Simulation summary

Compound & Symmetry & Case & Theory & Remark & Result \\
\hline
cubic ordered In0.25Al0.75P & #215 & Cr_In, alloy with an ordered atomic arrangement & r²SCAN with HSE06 band edges & this method missed its lab check & most positive thermodynamically stable charge state 1 e \\
MgZn7Se8 & F-43m & Br on Se's site, an ordered alloy, on the 16e site with 3 Zn + 1 Mg neighbours at a mean 2.47 Å & hybrid DFT (HSE06) & this method missed its lab check & most positive thermodynamically stable charge state 1 e; q_min (lowest stable charge state) 0.00 e \\
Mg3CdTe4 & P-43m & N on Te's site, an ordered alloy & r²SCAN+rVV10 with HSE06 band edges & a further charge may be stable; this method missed its lab check & most positive thermodynamically stable charge state 0.00 e; q_min (lowest stable charge state) -1 e \\
zinc-blende ZnS & F-43m & interstitial Ni & DD-RSH-CAM & a lower state may be missing; a further charge may be stable; this method missed its lab check & most positive thermodynamically stable charge state 2 e; q_min (lowest stable charge state) 0.00 e \\
monoclinic WO3 & #14 & Mn_i & r²SCAN with HSE06 band edges & a lower state may be missing; a further charge may be stable & most positive thermodynamically stable charge state 7 e; q_min (lowest stable charge state) 1 e \\
rock-salt PbSe & - & In_Pb & r²SCAN+rVV10 with HSE06 band edges & this method missed its lab check & most positive thermodynamically stable charge state 1 e; q_min (lowest stable charge state) -1 e \\
InAl3As4 & P-43m & Ge on In's site, an ordered alloy & hybrid DFT (HSE06) & a lower state may be missing; a further charge may be stable; this method missed its lab check & most positive thermodynamically stable charge state 1 e \\
tetragonal ordered Ga0.5Al0.5Sb & #115 & Mo_i, alloy with an ordered atomic arrangement & DD-RSH-CAM & a lower state may be missing; a charge may not be stable; this method missed its lab check & most positive thermodynamically stable charge state 2 e \\
cubic ordered In0.75Al0.25As & #215 & Cd_In, alloy with an ordered atomic arrangement & DD-RSH-CAM & this method missed its lab check & most positive thermodynamically stable charge state 0.00 e; q_min (lowest stable charge state) -1 e \\
rhombohedral ordered PbZr0.5Ti0.5O3 & #160 & Ag_Ti & hybrid DFT (HSE06) & - & most positive thermodynamically stable charge state 1 e; q_min (lowest stable charge state) -3 e \\
LiNbO3-type LiTaO3 & - & Pt_Li & DD-RSH-CAM & a further charge may be stable; the carriers may be the host's own; a charge may not be stable & most positive thermodynamically stable charge state 6 e \\
tetragonal ordered In0.5Al0.5P & #115 & Mo_Al & DD-RSH-CAM & - & most positive thermodynamically stable charge state 1 e; q_min (lowest stable charge state) -1 e \\